Simulation summary

Within r2SCAN, ZnPd$_3$In$_2$ (space group P4/mmm) is found to have an atomic volume of 16 Å3/atom. Ag$_3$ZnCa$_6$Ba$_2$ (space group I4mm) was studied in HISS, where its DOS within ~0.4 eV of E$_F$ equals 0.727 states/eV per atom and its E$_{mix}$ (ref. BaCa$_3$Zn$_2$ and BaCa$_3$Ag$_2$, both P4mm) equals 2.373 meV/atom. YOBr (space group P4/nmm) was studied in PBEsol (remark: without LO-TO splitting), where its maximum zone-center phonon frequency (no LO-TO splitting) equals 541 cm⁻¹. rock-salt PbTe (uniaxial [110] strain of +2.25%, laterally clamped) was studied in PBEsol, where its lowest zone-centre optic mode frequency (negative when imaginary) equals 20.98 cm⁻¹. Within LDA, AgPdNi$_3$ (space group C2/c) is found to have a magnetization M of 0.4 μB per atom. Within PBEsol, BiNb$_2$Na$_3$O$_9$ (space group P-3m1) is found to have an electron effective mass m* of 0.37 m₀. Within vdW-DF3-opt1, Ga$_3$InTe$_2$S$_2$ (space group P3m1) (6 GPa) is found to have a computed energy band gap of 0.0 eV. CsB$_2$NbO$_6$ (space group R-3m) was studied in evGW0@r²SCAN, where its computed energy band gap equals 4.6 eV.